tetragonal Ta₄RhFe₃ in P4/mmm, no. 123, shear strain of +1.5% between the [100] and [001] directions | r2SCAN | D(E) averaged from about 0.2 eV below to about 0.2 eV above E_F: 0.788 states/eV per atom | spin polarization near E_F: 37.83 % | maximum atom-resolved spin moment: 1.919 Bohr magnetons | E_strained − E_unstrained: 0.771 meV per atom | stress in shear: 1.061 GPa
trigonal Co₂AuCuSn₄ in P-3m1, no. 164 | HSE06 | D(E) averaged from about 0.2 eV below to about 0.2 eV above E_F: 0.429 states/eV per atom
monoclinic SnTiSe₃Te in Cm, no. 8 | LDA | D(E) averaged from about 0.2 eV below to about 0.2 eV above E_F: 0.247 states/eV per atom
tetragonal LaOs₂Hg₂C in P4/mmm, no. 123 | PBEsol | D(E) averaged from about 0.2 eV below to about 0.2 eV above E_F: 0.677 states/eV per atom
monoclinic Fe₂Au₆Cu in C2/m, no. 12 | WC | D(E) averaged from about 0.2 eV below to about 0.2 eV above E_F: 0.801 states/eV per atom | spin polarization near E_F: -65.14 % | maximum atom-resolved spin moment: 3.079 Bohr magnetons
LiNbPt2 in P4/mmm, +2% biaxial strain in the (001) plane, other dimensions held | r2SCAN | D(E) averaged from about 0.2 eV below to about 0.2 eV above E_F: 0.597 states/eV per atom | Fermi velocity averaged over the Fermi surface: 5.429 10⁵ m/s | mean in-plane normal stress in the tension-positive convention: 6.283 GPa
rhombohedral Zr₂Se₃ in R-3, no. 148 | MS-B86bl | D(E) averaged from about 0.2 eV below to about 0.2 eV above E_F: 0.423 states/eV per atom
rhombohedral SbGaSeTe₂ in R3m, no. 160, under 1 GPa | rev-vdW-DF2 | D(E) averaged from about 0.2 eV below to about 0.2 eV above E_F: 0.204 states/eV per atom
orthorhombic SrIrRu in Imma, no. 74 | r2SCAN | D(E) averaged from about 0.2 eV below to about 0.2 eV above E_F: 1.188 states/eV per atom | G_VRH: 38.32 GPa | Hill-averaged Young's modulus: 105.7 GPa | Poisson's ratio (Voigt–Reuss–Hill average): 0.379 | longitudinal wave velocity of the polycrystalline aggregate: 4.204 km/s | S-wave velocity of the polycrystalline material: 1.857 km/s
trigonal SnTaMoS₆ in P3m1, no. 156, under 4.5 GPa | MS-B86bl | D(E) averaged from about 0.2 eV below to about 0.2 eV above E_F: 0.313 states/eV per atom
trigonal Ti₃S₃Se₂Te in P3m1, no. 156 | optB88-vdW | D(E) averaged from about 0.2 eV below to about 0.2 eV above E_F: 0.312 states/eV per atom
tetragonal HfTiCoIn in P4mm, no. 99, -2% [110] uniaxial strain | r2SCAN | D(E) averaged from about 0.2 eV below to about 0.2 eV above E_F: 0.790 states/eV per atom | Fermi velocity averaged over the Fermi surface: 2.698 10⁵ m/s | spin polarization near E_F: 4.03 % | maximum atom-resolved spin moment: 1.210 Bohr magnetons